Simulation summary

Formula; Symmetry; Method; B_0 [GPa]
CuMgCdInTe4; I-4; r2SCAN+rVV10; 46
KHfSb; P4/nmm, no. 129; r2SCAN; 27